Calculated properties

[DFT-r2SCAN] BaAlGe in P-6m2: S11 + S12 at 0 K = 8.01 1/TPa, s13(0 K) = -2.23 1/TPa, s33(0 K) = 14.6 1/TPa